Computed values

According to r2SCAN, TmMn6GaSn5 (P-6m2) (remark: 4f moments left out) has a maximum local magnetic moment of 3.61 μB, a saturation magnetisation μ_0M_s of 0.00 T, an absolute DOS spin polarization at E_F of 0.0 % and an energy by which FM order is favored over the best competing order of -4 meV per magnetic atom.